Simulation summary

compound, space group, system, theory, remark, result
cubic BaSnO3, Pm-3m, "+2% biaxial strain in the (111) plane, other dimensions held", DFT-PBEsol, -, "strain-induced change in total energy 11.79 meV per atom; average in-plane normal stress (+ tensile, − compressive) 6.646 GPa"
fct iron platinum, -, +0.8% (001) biaxial strain, SevenNet-0 (machine-learned potential), -, "strain-induced change in total energy 1.244 meV per atom; average in-plane normal stress (+ tensile, − compressive) 1.730 GPa"
Zn5C2Te, P-62m, -2% biaxial strain in the (0001) plane, DFT-PBE, -, "strain-induced change in total energy 6.667 meV per atom; average in-plane normal stress (+ tensile, − compressive) -3.210 GPa"
SnZrSr2O6, No. 83, -1% (001) biaxial strain, rigid-ion Morse (force field), -, "strain-induced change in total energy 2.676 meV per atom; average in-plane normal stress (+ tensile, − compressive) -3.167 GPa"
tetragonal barium titanium oxide, No. 99, "biaxially strained by +2% in the (001) plane, cell otherwise fixed", rigid-ion Morse (force field), doubtful, "strain-induced change in total energy 10.71 meV per atom; average in-plane normal stress (+ tensile, − compressive) 6.328 GPa"
zeta-niobia, -, -1% uniaxial strain parallel to [100], SevenNet-0 (machine-learned potential), -, strain-induced change in total energy 0.713 meV per atom; uniaxial tensile stress (negative in compression) -1.785 GPa
t-tellurium, -, "biaxially strained by +3.6% in the (0001) plane, cell otherwise fixed", PET-OMAD-S+D3(BJ) (machine-learned potential), doubtful, "strain-induced change in total energy 22.34 meV per atom; average in-plane normal stress (+ tensile, − compressive) 2.613 GPa"
ordered Si0.25Ge0.75, No. 115, +1.2% (001) biaxial strain, DFT-PBE, -, "strain-induced change in total energy 2.536 meV per atom; average in-plane normal stress (+ tensile, − compressive) 1.467 GPa"
MgSnN2, R3m, +3% uniaxial strain along [0001], SevenNet-0+D3(BJ) (machine-learned potential), -, strain-induced change in total energy 7.924 meV per atom; uniaxial tensile stress (negative in compression) 5.927 GPa
ordered Hf0.5Zr0.5O2, No. 88, +1.2% uniaxial strain parallel to [001], DFT-PBEsol, -, strain-induced change in total energy 1.285 meV per atom; uniaxial tensile stress (negative in compression) 3.492 GPa
rutile zinc(II) fluoride, -, -3% uniaxial strain parallel to [001], PBE+D3, -, strain-induced change in total energy 4.208 meV per atom; uniaxial tensile stress (negative in compression) -3.578 GPa
TiZrSiGe, No. 6, +1.5% (001) biaxial strain, PET-OMAD-S (machine-learned potential), -, "strain-induced change in total energy 5.302 meV per atom; average in-plane normal stress (+ tensile, − compressive) 3.321 GPa"
V2Te3, No. 148, +2% (0001) biaxial strain, PET-OMat-S (machine-learned potential), -, "strain-induced change in total energy 4.450 meV per atom; average in-plane normal stress (+ tensile, − compressive) 1.393 GPa"
TiS3 (titanium trisulphide), No. 11, +0.75% (001) biaxial strain, PET-MAD-S 1.6+D3(BJ) (machine-learned potential), -, "strain-induced change in total energy 0.919 meV per atom; average in-plane normal stress (+ tensile, − compressive) 1.053 GPa"
Al2InPAs2, No. 44, "biaxially strained by +2.4% in the (010) plane, cell otherwise fixed", PET-MAD-S 1.6 (machine-learned potential), -, "strain-induced change in total energy 13.32 meV per atom; average in-plane normal stress (+ tensile, − compressive) 3.591 GPa"
Ca3CdF8, Cmmm, -1% uniaxial strain along [001], SevenNet-l3i5 (machine-learned potential), -, strain-induced change in total energy 0.345 meV per atom; uniaxial tensile stress (negative in compression) -0.793 GPa